We ran DFT-LDA on NiSbAs [Pmn2₁] and found that its ΔE_f is -0.20 eV/atom.